Calculated properties

At the r2SCAN+rVV10//rev-vdW-DF2 level, the reaction MoCp2* → Mo(cyclo[CCHCHCHCH])(Cp)* + H* on Mo(110) (remark: the same calculation in rev-vdW-DF2 missed its lab check) shows an activation energy (Ea) relative to the adsorbed reactant state of 0.86 eV.
At the optB88-vdW//rev-vdW-DF2 level, CH3C(O)CHC(CH2)O(ad) → CH3CCHC(CH2)O(ad) + O(ad) on Co/Si-terminated CoSi(100) precovered with 15.4 × 10¹⁴ Si atoms/cm² (1.17 nm² cell) (remark: the same calculation in rev-vdW-DF2 missed its lab check on clean surfaces' barriers; the surface itself rearranges; an adsorbed state may be short-lived; the layer rearranges into a higher form than its reference, and a lower one may exist) shows an activation energy (Ea) relative to the adsorbed reactant state of 0.37 eV.
According to RPBE//rev-vdW-DF2, the reaction cyclo[CH2CH2CH2CH2CH]* → cyclo[CH2CH2CH2CHCH]* + H* on Al-terminated RuAl(100) has an activation energy (Ea) relative to the adsorbed reactant state of 1.10 eV.
At the r2SCAN+rVV10//rev-vdW-DF2 level, the reaction Cu(hfac)2* → Cu(CF3C(O)CC(CF3)O)(hfac)* + H* on Al-terminated θ-CuAl2(001) precovered with 21.9 Cu per nm² (1.83 nm² cell, hfac: hexafluoroacetylacetonate) (remark: the same calculation in rev-vdW-DF2 missed its lab check on clean surfaces' barriers; the surface itself rearranges; the layer rearranges into a lower form than its reference; it may split as it lands; counts from the reactant's rearranged layer; the layer is metastable) shows an activation energy (Ea) relative to the adsorbed reactant state of 1.59 eV.